dissociative electron capture by gaseous NHCl to give NCl + H⁻ / CCSD(T)//ωB97X-D3(BJ) (remark: not checked against measurements) / thermochemical threshold Eth(0 K): 2.57 eV